Calculated properties

- reaction NiCp(NO)* + H* → Ni(NO)* + CpH* on Al/Ni-terminated NiAl(110): rev-vdW-DF2 (remark: the saddle is only one stage's, and another may be higher; DFT didn't follow the whole path) transition-state Ni–C bond length for the bond being broken 3.58 Å, C–H distance in the transition state, forming bond 1.11 Å, imaginary frequency of the transition state (magnitude, rigid slab) 37 cm^-1, Bader charge on the adsorbate in the transition state (net) -1.84 e, ZPE correction to Ea,fwd 0.04 eV